Calculated properties

[r2SCAN] ZrNb3Ru4 (space group Pmmm, #47): PDOS(EF) of zirconium 4d orbitals per eV per atom of Zr = 0.47, PDOS(EF) of niobium 4d orbitals per eV per atom of Nb = 1.31, PDOS(EF) of ruthenium 4d orbitals per eV per atom of Ru = 0.86
[r2SCAN] CaMgPuN3 (space group P2_1/m, #11): PDOS(EF) of calcium 3d orbitals per eV per atom of Ca = 0.036, PDOS(EF) of plutonium 6d orbitals per eV per atom of Pu = 0.047, PDOS(EF) of plutonium 5f orbitals per eV per atom of Pu = 0.67, PDOS(EF) of nitrogen 2p orbitals per eV per atom of N = 0.083
[r2SCAN] VNi12Zn3 (space group P4/mmm, #123): PDOS(EF) of vanadium 3d orbitals per eV per atom of V = 0.43, PDOS(EF) of nickel 3d orbitals per eV per atom of Ni = 0.62, PDOS(EF) of zinc 3d orbitals per eV per atom of Zn = 0.018
[r2SCAN] HfWGa (space group Pmmn, #59): PDOS(EF) of hafnium 5d orbitals per eV per atom of Hf = 0.55, PDOS(EF) of tungsten 5d orbitals per eV per atom of W = 0.42, PDOS(EF) of gallium 4s orbitals per eV per atom of Ga = 0.009, PDOS(EF) of gallium 4p orbitals per eV per atom of Ga = 0.10
[r2SCAN] AgSnGeS4 (space group Imma, #74): PDOS(EF) of silver 4d orbitals per eV per atom of Ag = 0.10, PDOS(EF) of tin 5s orbitals per eV per atom of Sn = 0.045, PDOS(EF) of tin 5p orbitals per eV per atom of Sn = 0.033, PDOS(EF) of germanium 4s orbitals per eV per atom of Ge = 0.79, PDOS(EF) of germanium 4p orbitals per eV per atom of Ge = 0.025, PDOS(EF) of sulfur 3p orbitals per eV per atom of S = 0.42
[r2SCAN] Rh2Se3 (space group P-31c, #163): PDOS(EF) of rhodium 4d orbitals per eV per atom of Rh = 0.32, PDOS(EF) of selenium 4p orbitals per eV per atom of Se = 0.22
[r2SCAN] AgTiS2 (space group P63/mmc): PDOS(EF) of silver 4d orbitals per eV per atom of Ag = 0.020, PDOS(EF) of titanium 3d orbitals per eV per atom of Ti = 1.17, PDOS(EF) of sulfur 3p orbitals per eV per atom of S = 0.097
[r2SCAN] Zr3CN2 (space group Immm, #71): PDOS(EF) of zirconium 4d orbitals per eV per atom of Zr = 0.44, PDOS(EF) of carbon 2p orbitals per eV per atom of C = 0.11, PDOS(EF) of nitrogen 2p orbitals per eV per atom of N = 0.11
[r2SCAN] Pd2RhGe (space group Fmmm): PDOS(EF) of palladium 4d orbitals per eV per atom of Pd = 0.42, PDOS(EF) of rhodium 4d orbitals per eV per atom of Rh = 1.12, PDOS(EF) of germanium 4s orbitals per eV per atom of Ge = 0.089, PDOS(EF) of germanium 4p orbitals per eV per atom of Ge = 0.18
[r2SCAN] Pt5AlSn (space group P4/mmm): PDOS(EF) of platinum 5d orbitals per eV per atom of Pt = 0.47, PDOS(EF) of aluminum 3p orbitals per eV per atom of Al = 0.11, PDOS(EF) of tin 5s orbitals per eV per atom of Sn = 0.024, PDOS(EF) of tin 5p orbitals per eV per atom of Sn = 0.25
[r2SCAN] HfTa5Mo4 (space group P4/mmm, #123): PDOS(EF) of hafnium 5d orbitals per eV per atom of Hf = 1.06, PDOS(EF) of tantalum 5d orbitals per eV per atom of Ta = 0.71, PDOS(EF) of molybdenum 4d orbitals per eV per atom of Mo = 0.73
[r2SCAN] Ca3AuN (space group Pnma, #62): PDOS(EF) of calcium 3d orbitals per eV per atom of Ca = 0.38, PDOS(EF) of gold 5d orbitals per eV per atom of Au = 0.026, PDOS(EF) of nitrogen 2p orbitals per eV per atom of N = 0.18